At the DFT-PBEsol level, B at the Σ7 (321)[-111] symmetric tilt grain boundary in bcc Mo (1.08 solute atoms per nm²) (remark: the same calculation in r2SCAN missed its lab check) shows a segregation energy from its most stable site in bulk Mo (negative if bound) (most stable site) of -2.86 eV.